- Tm2TeO6 (space group P42/mnm): r2SCAN, harmonic softest optical mode frequency at the Γ point (r2SCAN, negative for an unstable mode) 63 cm⁻¹, r2SCAN maximum zone-center phonon frequency without the nonanalytic correction 769 cm⁻¹, lowest r2SCAN vibrational frequency among modes that double the unit cell (negative for an imaginary mode) 19 cm⁻¹, phonon ω_min (r2SCAN, negative if imaginary, else 0) 0 cm⁻¹, highest r2SCAN phonon frequency 769 cm⁻¹, average phonon frequency (r2SCAN) 360 cm⁻¹
- AsTe₂ (space group C2/m, #12): r2SCAN+rVV10, harmonic softest optical mode frequency at the Γ point (r2SCAN, negative for an unstable mode) -36 cm⁻¹, r2SCAN maximum zone-center phonon frequency without the nonanalytic correction 178 cm⁻¹, lowest r2SCAN vibrational frequency among modes that double the unit cell (negative for an imaginary mode) -10 cm⁻¹, phonon ω_min (r2SCAN, negative if imaginary, else 0) -36 cm⁻¹, highest r2SCAN phonon frequency 192 cm⁻¹
- BaAl2O(BO3)2 (space group R32): r2SCAN, harmonic softest optical mode frequency at the Γ point (r2SCAN, negative for an unstable mode) 41 cm⁻¹, r2SCAN maximum zone-center phonon frequency without the nonanalytic correction 1294 cm⁻¹, lowest r2SCAN vibrational frequency among modes that double the unit cell (negative for an imaginary mode) 16 cm⁻¹, phonon ω_min (r2SCAN, negative if imaginary, else 0) 0 cm⁻¹, highest r2SCAN phonon frequency 1407 cm⁻¹, average phonon frequency (r2SCAN) 531 cm⁻¹
- Ti₃MoGa₂ (space group P3̄m1, #164): r2SCAN, harmonic softest optical mode frequency at the Γ point (r2SCAN, negative for an unstable mode) 112 cm⁻¹, r2SCAN maximum zone-center phonon frequency without the nonanalytic correction 302 cm⁻¹, lowest r2SCAN vibrational frequency among modes that double the unit cell (negative for an imaginary mode) 90 cm⁻¹, phonon ω_min (r2SCAN, negative if imaginary, else 0) 0 cm⁻¹, highest r2SCAN phonon frequency 322 cm⁻¹, average phonon frequency (r2SCAN) 208 cm⁻¹
- Zn2Ge3O8 (space group C2/m): r2SCAN, harmonic softest optical mode frequency at the Γ point (r2SCAN, negative for an unstable mode) 130 cm⁻¹, r2SCAN maximum zone-center phonon frequency without the nonanalytic correction 743 cm⁻¹, lowest r2SCAN vibrational frequency among modes that double the unit cell (negative for an imaginary mode) 46 cm⁻¹, phonon ω_min (r2SCAN, negative if imaginary, else 0) 0 cm⁻¹, highest r2SCAN phonon frequency 765 cm⁻¹, average phonon frequency (r2SCAN) 407 cm⁻¹
- Cu₂HgSiTe₂Se₂ (space group Fmm2, #42), element: Hg: r2SCAN, harmonic softest optical mode frequency at the Γ point (r2SCAN, negative for an unstable mode) 23 cm⁻¹, r2SCAN maximum zone-center phonon frequency without the nonanalytic correction 377 cm⁻¹, lowest r2SCAN vibrational frequency among modes that double the unit cell (negative for an imaginary mode) 19 cm⁻¹, phonon ω_min (r2SCAN, negative if imaginary, else 0) 0 cm⁻¹, highest r2SCAN phonon frequency 387 cm⁻¹, average phonon frequency (r2SCAN) 143 cm⁻¹
- K₂PtAs₂ (space group Cmcm, #63), element: Pt: r2SCAN, harmonic softest optical mode frequency at the Γ point (r2SCAN, negative for an unstable mode) 25 cm⁻¹, r2SCAN maximum zone-center phonon frequency without the nonanalytic correction 289 cm⁻¹, lowest r2SCAN vibrational frequency among modes that double the unit cell (negative for an imaginary mode) 23 cm⁻¹, phonon ω_min (r2SCAN, negative if imaginary, else 0) 0 cm⁻¹, highest r2SCAN phonon frequency 291 cm⁻¹, average phonon frequency (r2SCAN) 117 cm⁻¹
- GaAl₂Te₃ (space group C2/m, #12): r2SCAN+rVV10, harmonic softest optical mode frequency at the Γ point (r2SCAN, negative for an unstable mode) 43 cm⁻¹, r2SCAN maximum zone-center phonon frequency without the nonanalytic correction 422 cm⁻¹, lowest r2SCAN vibrational frequency among modes that double the unit cell (negative for an imaginary mode) 12 cm⁻¹, phonon ω_min (r2SCAN, negative if imaginary, else 0) 0 cm⁻¹, highest r2SCAN phonon frequency 422 cm⁻¹, average phonon frequency (r2SCAN) 168 cm⁻¹
- Cr₆O₁₁ (space group P1̄, #2), element: O: r2SCAN, harmonic softest optical mode frequency at the Γ point (r2SCAN, negative for an unstable mode) 141 cm⁻¹, r2SCAN maximum zone-center phonon frequency without the nonanalytic correction 661 cm⁻¹, lowest r2SCAN vibrational frequency among modes that double the unit cell (negative for an imaginary mode) 75 cm⁻¹, phonon ω_min (r2SCAN, negative if imaginary, else 0) 0 cm⁻¹, highest r2SCAN phonon frequency 667 cm⁻¹, average phonon frequency (r2SCAN) 413 cm⁻¹
- TbNi6Ge4 (space group P-6m2): r2SCAN, harmonic softest optical mode frequency at the Γ point (r2SCAN, negative for an unstable mode) 77 cm⁻¹, r2SCAN maximum zone-center phonon frequency without the nonanalytic correction 280 cm⁻¹, lowest r2SCAN vibrational frequency among modes that double the unit cell (negative for an imaginary mode) 58 cm⁻¹, phonon ω_min (r2SCAN, negative if imaginary, else 0) 0 cm⁻¹, highest r2SCAN phonon frequency 303 cm⁻¹, average phonon frequency (r2SCAN) 178 cm⁻¹
- Bi4GeTe7 (space group P-3m1): r2SCAN+rVV10, harmonic softest optical mode frequency at the Γ point (r2SCAN, negative for an unstable mode) 11 cm⁻¹, r2SCAN maximum zone-center phonon frequency without the nonanalytic correction 152 cm⁻¹, lowest r2SCAN vibrational frequency among modes that double the unit cell (negative for an imaginary mode) 8 cm⁻¹, phonon ω_min (r2SCAN, negative if imaginary, else 0) 0 cm⁻¹, highest r2SCAN phonon frequency 153 cm⁻¹, average phonon frequency (r2SCAN) 83 cm⁻¹
- Rh₅Ge₃ (space group Pbam, #55): r2SCAN, harmonic softest optical mode frequency at the Γ point (r2SCAN, negative for an unstable mode) 24 cm⁻¹, r2SCAN maximum zone-center phonon frequency without the nonanalytic correction 289 cm⁻¹, lowest r2SCAN vibrational frequency among modes that double the unit cell (negative for an imaginary mode) 27 cm⁻¹, phonon ω_min (r2SCAN, negative if imaginary, else 0) -32 cm⁻¹, highest r2SCAN phonon frequency 292 cm⁻¹
- Ga2TeSe2 (space group Cc): r2SCAN, harmonic softest optical mode frequency at the Γ point (r2SCAN, negative for an unstable mode) 52 cm⁻¹, r2SCAN maximum zone-center phonon frequency without the nonanalytic correction 249 cm⁻¹, lowest r2SCAN vibrational frequency among modes that double the unit cell (negative for an imaginary mode) 36 cm⁻¹, phonon ω_min (r2SCAN, negative if imaginary, else 0) 0 cm⁻¹, highest r2SCAN phonon frequency 260 cm⁻¹, average phonon frequency (r2SCAN) 146 cm⁻¹
- ZrRu3C (space group Pm-3m): r2SCAN, harmonic softest optical mode frequency at the Γ point (r2SCAN, negative for an unstable mode) 156 cm⁻¹, r2SCAN maximum zone-center phonon frequency without the nonanalytic correction 504 cm⁻¹, lowest r2SCAN vibrational frequency among modes that double the unit cell (negative for an imaginary mode) 127 cm⁻¹, phonon ω_min (r2SCAN, negative if imaginary, else 0) 0 cm⁻¹, highest r2SCAN phonon frequency 727 cm⁻¹, average phonon frequency (r2SCAN) 260 cm⁻¹
- BaV2O6 (space group C222): r2SCAN, harmonic softest optical mode frequency at the Γ point (r2SCAN, negative for an unstable mode) 4 cm⁻¹, r2SCAN maximum zone-center phonon frequency without the nonanalytic correction 1001 cm⁻¹, lowest r2SCAN vibrational frequency among modes that double the unit cell (negative for an imaginary mode) -26 cm⁻¹, phonon ω_min (r2SCAN, negative if imaginary, else 0) -26 cm⁻¹, highest r2SCAN phonon frequency 1031 cm⁻¹
- Lu₃ScO₆ (space group R3̄, #148): r2SCAN, harmonic softest optical mode frequency at the Γ point (r2SCAN, negative for an unstable mode) 86 cm⁻¹, r2SCAN maximum zone-center phonon frequency without the nonanalytic correction 659 cm⁻¹, lowest r2SCAN vibrational frequency among modes that double the unit cell (negative for an imaginary mode) 64 cm⁻¹, phonon ω_min (r2SCAN, negative if imaginary, else 0) 0 cm⁻¹, highest r2SCAN phonon frequency 671 cm⁻¹, average phonon frequency (r2SCAN) 329 cm⁻¹